Computed values

At the r2SCAN molecular dynamics level, the recoil ejection of O from the surface of rearranged form of bare monoclinic HfO2(001) (kick along the outward normal to the O atom, which has 3 O-Hf bonds to the surface and lies 1.59 Å below the highest atom, 1.06 nm² cell at 0 K, one trajectory after a recoil of 12.32 eV) shows a site-projected magnetic moment of the O (atomic spheres) at 42.37 fs of 1.16 μ_B, a site-projected magnetic moment of the O (atomic spheres) at 53.25 fs of 1.29 μ_B, a site-projected magnetic moment of the O (atomic spheres) at 67.79 fs of 1.36 μ_B and a site-projected magnetic moment of the O (atomic spheres) at 83.99 fs of 1.37 μ_B.

At the r2SCAN molecular dynamics level, the recoil ejection of O from the surface of initially bare cubic TaN(100), then modified (added O: 1.3 per nm²) (kick along the outward normal to the O atom, which has 1 O-Ta bond to the surface and is outermost, 0.77 nm² cell at 0 K, one trajectory after a recoil of 9.124 eV) shows a site-projected magnetic moment of the O (atomic spheres) at 5.49 fs of 0.00 μ_B, a site-projected magnetic moment of the O (atomic spheres) at 12.89 fs of 0.92 μ_B, a site-projected magnetic moment of the O (atomic spheres) at 23.46 fs of 1.16 μ_B, a site-projected magnetic moment of the O (atomic spheres) at 35.08 fs of 1.27 μ_B and a site-projected magnetic moment of the O (atomic spheres) at 51.68 fs of 1.31 μ_B.